Computed values

Calculations on Cs4Al2O4(O2) (P-1) with r²SCAN yield a calculated smallest direct gap of 2.47 eV. With HSE06, we obtain for FeGa3N4 (Pmm2) a calculated smallest direct gap of 3.29 eV. Calculations on the ZnInPS(11-20) surface (R3m) with r²SCAN yield a valence band maximum below the vacuum level of 5.6 eV. Calculations on Fe2MnGa (Fm-3m) with OFR2 yield a formation enthalpy of -0.1 eV/atom. Calculations on BaTaNbO6 (P3) with r2SCANh yield a formation enthalpy of -3.2 eV/atom. Calculations on PdSn3O8 (Cmmm) with HSE06 yield a calculated smallest direct gap of 2.44 eV, a calculated band gap with SOC of 2.44 eV, a density ρ of 7.03 g/cm³ and an E_hull (compound itself excluded from the hull) of 51 meV per atom. With r2SCAN+rVV10, we obtain for the Zn5(NH3)2(NO3)2(OH)8(010) surface (C2/m) a specific surface energy of 0.5 J m⁻². Calculations on Mg5ZnSb4 (P3m1) (temperature: 300) with Boltzmann equation in r2SCAN yield an average lattice thermal conductivity at 300 K from the Boltzmann transport equation with r2SCAN of 1.01 W/mK, a lowest directional κL at 300 K (r2SCAN, phonon BTE) of 0.83 W/mK, a lattice thermal conductivity anisotropy ratio κ_max/κ_min at 300 K (BTE, r2SCAN) of 1.34, a ⟨Γ/ω⟩ (phonon BTE, r2SCAN, 300 K) of 7.38 % and a wave-like tunneling fraction of the lattice thermal conductivity at 300 K from the Boltzmann transport equation with r2SCAN of 22.06 %. Calculations on BeAlB4 (P6/mmm) with r²SCAN yield a charge-current spin polarization Pj (majority spin positive) of 0.00 %, a lowest plasma frequency ωp along any direction of 7.77 eV, a largest plasma energy ħω_p along any direction of 9.62 eV, a resistivity × mean free path (ρλ) of 10.1 10⁻¹⁶ Ω m², a ρλ figure of merit along the optimum axis of 7.9 10⁻¹⁶ Ω m² and a worst-axis ρλ product of 11.8 10⁻¹⁶ Ω m². With r²SCAN, we obtain for Sc2SiS (R-3m) a bulk modulus of 86 GPa. Calculations on AgMgBeAlTe4 (I-4) with r²SCAN yield an ε_elec from r2SCAN of 6.69. With r²SCAN, we obtain for Mg2CuAgSb2 (I-4c2) an E_hull (compound itself excluded from the hull) of 49 meV per atom. With r2SCAN with independent particles and G0W0's gap, at 589 nm, we obtain for Sn23O44 (P2/m) (gap: G0W0, wavelength: 589, thickness: 500) a n at 589 nm (for ħω < direct Eg) of 1.95 and a birefringence at 589 nm (if below the direct band gap) of 0.134. Calculations on AgAt (F-43m) with r2SCAN+rVV10 yield a shear elastic modulus of 4 GPa and an E of 10 GPa. Calculations on Th4GeSi (I422) with r²SCAN yield a magnetization M of 0.0 μB/atom. With r²SCAN, we obtain for CoGaGe (F-43m) a bulk modulus of 142 GPa.